Compound, Space group, Theory, Compression modulus [GPa]
tetragonal ordered Mg₀.₂₅Zn₀.₇₅Te, I4̄2m, r2SCAN meta-GGA, 46
rhombohedral Hf₃O, R3̄c, r2SCAN meta-GGA, 158
monoclinic ScTiNiSi₂, C2/m, r2SCAN meta-GGA, 146
CuZr2N2S2, P2/m, GGA-PBEsol, 116
Li7BiTe2, Immm, r2SCAN+rVV10, 28
Y8Si5, I4/mcm, r2SCAN meta-GGA, 72
hexagonal Ba₂CuSi₃, P6/mmm, r2SCAN+rVV10, 61
hexagonal La₃WO₆Cl₃, P6₃/m, r2SCAN meta-GGA, 98
Co2Ge3, P-3m1, r2SCAN meta-GGA, 152
tetragonal ordered Sn₀.₂₅Ge₀.₅Si₀.₂₅, I4̄2d, r2SCAN+rVV10, 71
Ba3GeO, Pnma, r2SCAN+rVV10, 42
orthorhombic Al₂Ge₂O₇, Fdd2, r2SCAN meta-GGA, 144